First-principles data

According to ωB97M-V//r²SCAN+rVV10, the ligand transfer F* + TiCl4 → Cl* + TiFCl3, which hands Cl to a top Ga atom (originally bonded to 5 F) on GaF3(01-12) at its fivefold site (2.01 nm² cell) (remark: not checked against measurements) has a ΔE$_{ads}$ before reaction (negative if bound) of -1.57 eV and a reaction energy from the separated reactants to the adsorbed products, before desorption of -1.01 eV. At the r²SCAN level, the F-H pair (F off-centre on a vacant Al site and interstitial H) in Al (Fm-3m, no. 225) (108-site supercell, 3.05 Å apart, sharing no host neighbours, F beside 3 Al, H beside 3 Al) shows a shortest hydrogen-aluminum distance of 1.84 Å. At the LDA level, wurtzite AlN co-doped with Ca (16.7% of cation sites) and V (8.33% of cation sites) (stress-free, one quasi-random Al36Ca8V4N48 cell, uniform polarization reversal through the layered hexagonal structure) (remark: the same calculation in r2SCAN+rVV10 missed its lab check; real films switch at far lower fields) shows a homogeneous-switching coercive field from the path's steepest slope, forward of 22.2 MV/cm and an intrinsic coercive field from the maximum slope of the switching path, backward of 21.6 MV/cm. According to transition-state theory on r²SCAN+rVV10, tetrakis(dimethylamido)hafnium adsorbed on a full inhibitor layer of (dimethylamino)trimethylsilane (bound by SiMe3(NMe2) → SiC5H14N* + ½ H2; 2.0 per nm²), less one molecule per cell, on bare W(110) surface (1.48 nm² cell, gas at 10 Pa) (remark: not checked against measurements; with estimated vibrations) has a log10(θ) at adsorption-desorption equilibrium for the intact molecule, 250 °C, reactions ignored of 0.0. At the transition-state theory on optB88-vdW//r²SCAN+rVV10 level, the reaction O-H* + HfCp2Cl2 → O-Hf(C5H5)Cl2* + CpH (HfCp2Cl2 = dichlorobis(cyclopentadienyl)hafnium) at a full inhibitor layer of acetylacetone (enol) (bound by Hacac + OH* → C5H7O2* + H2O; 3.3 per nm²), less one molecule per cell, on amorphous HfO$_2$ with 6.7 OH/nm² (1.19 nm² cell, gas at 10 Pa) (remark: not checked against measurements; from a constrained structure, not a true saddle; one patch of a glass that a learned potential made; with estimated vibrations) shows a log k (base 10, k in s⁻¹) for the surface reaction from the adsorbed state at 250 °C of -12.2. According to r²SCAN+rVV10, the reaction Al-N + HF → Al-F + H-N of one molecule with one Al-N bond in non-crystalline AlN (at one 1.86 Å bond picked as typical, with the attacked Al bonded to 4 N, and the leaving N to 4 Al at angles of 84°, 112° and 136° to the bond, before the molecule comes) (remark: a learned potential made the glass) has a Bader charge on the attacked Al atom of 2.40 e and an atoms-in-molecules (AIM) net charge of the leaving nitrogen of -2.38 e. At the optB88-vdW//rev-vdW-DF2 level, CH$_3$C(C)CHC(C)CH on Ru(0001) (remark: the same calculation in rev-vdW-DF2 missed its lab check) shows an energy of formation from CH$_4$(g) and H$_2$(g) of 6.42 eV. At the ωB97M-V//ωB97X-D3(BJ) level, anion dissociation (TaHF⁻ → TaH⁻ + F, gas phase) (remark: not checked against measurements) shows a dissociation energy (T = 0 K) of 6.74 eV. At the HSE06 on r²SCAN+rVV10 geometries level, polar orthorhombic (Pca21) ZrO2 (clamped to the polar phase's (111) plane at +1% biaxial strain, in its own lowest orientation) (remark: not checked against measurements) shows a relative energy (polar Pca2_1 film = 0) of 0.0 meV per formula unit. At the r²SCAN on HSE06 geometries level, Ge on N's site in wurtzite GaN (P63mc) (charge 0, spin 1/2, about C1 symmetry, nucleus: Ga with 4 N at 1.92 to 1.95 Å, 5.01 Å from the atom with the most spin) (remark: the isotropic part lacks core polarization; in a test radical the isotropic part was over 25% off the all-electron value) shows an isotropic hyperfine parameter a(⁶⁹Ga) of 20.9 MHz and an anisotropic part (A∥ − a$_{iso}$)/2 of the ⁶⁹Ga hyperfine interaction of 3.53 MHz. At the r²SCAN ΔSCF on r²SCAN+rVV10 geometries level, an O atom (bonded to H and C) of intact adsorbed hexafluoroacetylacetone (enol) on bare, unpassivated (110) RuAl (coverage 1.00 per nm²) (remark: not checked against measurements) shows a core-level O 1s binding-energy shift (relative to O bonded to H and C in gaseous Hhfac, after adding the adsorbate-free surface's work function) of -2.94 eV, an initial-state part of the O 1s shift (relative to O bonded to H and C in gaseous Hhfac, after adding the adsorbate-free surface's work function) of -0.87 eV and a final-state (screening) part of the O 1s shift (relative to O bonded to H and C in gaseous Hhfac, after adding the adsorbate-free surface's work function) of -2.07 eV. According to r²SCAN with HSE06 band edges, copper incorporated on the silicon sublattice (CuSi) in sinoite (Si$_2$ON$_2$) (remark: such peaks were too low in GaN; this method missed its lab check on levels) has a luminescence band maximum for radiative capture of an electron by the defect with charge -1 of 2.82 eV.